| compound | symmetry | method | lowest q = 0 optical phonon frequency ν$_{opt}$ (minus sign if imaginary) [cm⁻¹] |
|---|---|---|---|
| VFe$_{5}$Al$_{4}$ | No. 123 | SevenNet-l3i5 (machine-learned potential) | 98.38 |
| Ba$_{3}$Ag$_{2}$Sb$_{4}$ | No. 12 | PBEsol | 38.11 |
| Mg$_{2}$ScZn | No. 139 | PET-OMat-S (machine-learned potential) | 85.79 |
| Ag2FeCuSb2O8 | P-4 | PBEsol | 33.71 |